DFT results

ordered Sn0.5Ge0.5O2 (No. 113) (2 + 2 superlattice) was studied in PET-OMat-S (machine-learned potential), where its bulk modulus B equals 179 GPa. A 2D form of Mn2SSe2 (two layers, parallel, Se over Se) was studied in PBEsol+DMFT, where its computed VBM–CBM gap equals 0.00 eV. YNi2SiGe (No. 28) (2 + 2 superlattice) was studied in DFT-r2SCAN, where its average nearest-neighbor distance around Si (CN = 4) equals 2.301 Å. TaNi3AlGa (No. 47) (2 + 2 superlattice) was studied in DFT-PBEsol, where its V/N equals 12.5 Å³/atom. Within DFT-r2SCAN, Ti3Nb3Si2 (No. 11) (2 + 2 superlattice) is found to have a V/N of 16.1 Å³/atom. Within DFT-HSE06, Gd4BiSbO4 (P4/mmm) (1 + 1 superlattice) is found to have a total magnetic moment per atom of 2.80 Bohr magnetons per atom. Within DFT-PBEsol, ordered InSb0.25As0.5P0.25 (No. 8) (1 + 1 superlattice) is found to have a V/N of 29.0 Å³/atom. AgAu (No. 51) (1 + 1 superlattice) was studied in DFT-PBEsol, where its bulk modulus B equals 145 GPa. Within DFT (LDA), TaTiCo6 (No. 107) (1 + 1 superlattice) (remark: doubtful: it includes the strain energy of another functional's geometry) is found to have a formation energy of -0.29 eV/atom. Within DFT-PBEsol, RbCsKCu3P2 (No. 160) (1 + 1 superlattice) is found to have a polycrystalline shear wave velocity of 1.502 km s⁻¹ and a Debye temperature ΘD from the average sound velocity of 171.5 K. NbFeCo4 (No. 216) was studied in DFT (LDA), where its density of states within about 0.4 eV of the Fermi energy equals 1.355 states/eV per atom, its near-EF spin polarization equals -49.94 % and its largest local magnetic moment (spin contribution) equals 2.500 μB. Within EAM (force field), CoPd3 (I4/mmm) is found to have a V/N of 14.0 Å³/atom. Within AM05, Lu4Sb2BiAs (No. 166) (1 + 1 superlattice) (remark: doubtful: it includes the strain energy of another functional's geometry) is found to have a formation energy of -1.01 eV/atom. CaLaTe2 (P4/mmm) was studied in DFT-r2SCAN, where its computed VBM–CBM gap equals 0.00 eV. Within rev-vdW-DF2, ordered GeS0.25Se0.75 (No. 6) is found to have a V/N of 23.0 Å³/atom. Within PET-OMat-S (machine-learned potential), ordered Cs0.5Rb1.5PtBiSb (No. 38) (1 + 1 superlattice) is found to have a V/N of 39.8 Å³/atom.